At the r²SCAN + harmonic transition-state theory level, a near-interface Si dangling bond with two O and one Si back-bonds at SiO2 on Si(001) (model 2) (0.9 Å into the amorphous SiO2 from interface 1, total charge +1, reaction: Si-H + H in a bond of the channel → bare Si + H2) (remark: one path at one site in one model; the bonds that change differ from those named; only H's modes are counted; no tunnelling; the same calculation in HSE06 missed its lab check) shows a forward-rate isotope ratio, H over D, at T = 125 °C of 2.9 and a forward-rate isotope ratio, H over D, at T = 400 °C of 2.0. According to r²SCAN + harmonic transition-state theory, a Ge dangling bond bonded to two Si atoms and one Ge atom near the interface between SiO2 and fully relaxed Si0.75Ge0.25(001) (0.9 Å into the Si0.75Ge0.25 from interface 1, total charge +1, reaction: Ge-H + H in a bond of the channel → bare Ge + H2) (remark: one path at one site in one model; only H's modes are counted; no tunnelling; the same calculation in HSE06 missed its lab check) has a forward-rate isotope ratio, H over D, at T = 125 °C of 3.2, a forward-rate isotope ratio, H over D, at T = 400 °C of 2.0, a H/D KIE for the reverse step at 125 °C of 4.1 and a H/D KIE for the reverse step at 400 °C of 2.7. At the r²SCAN + harmonic transition-state theory level, a Si dangling bond (backed by three C) near the interface of nitrided SiO2 on the polar faces of 4H-SiC (0.7 Å into the 4H-SiC from interface 1, the Si face, (0001), of 4H-SiC against nitrided SiO2, total charge 0, reaction: Si• + H2O → Si-OH + H) (remark: one path at one site in one model; the bonds that change differ from those named; only H's modes are counted; no tunnelling; not checked against measurements) shows a forward-rate isotope ratio, H over D, at T = 125 °C of 6.4, a forward-rate isotope ratio, H over D, at T = 400 °C of 2.9, a H/D KIE for the reverse step at 125 °C of 1.2 and a H/D KIE for the reverse step at 400 °C of 1.3. According to r²SCAN + harmonic transition-state theory, an O vacancy near the interface of amorphous SiO2 on amorphous InGaZnO4 (3.3 Å into the amorphous InGaZnO4 from interface 1, total charge +1, reaction: H in the O vacancy → the vacancy + H on a nearby anion) (remark: one path at one site in one model; the reactants have a lower arrangement; only H's modes are counted; no tunnelling; not checked against measurements) has a forward-rate isotope ratio, H over D, at T = 125 °C of 1.8 and a forward-rate isotope ratio, H over D, at T = 400 °C of 1.6.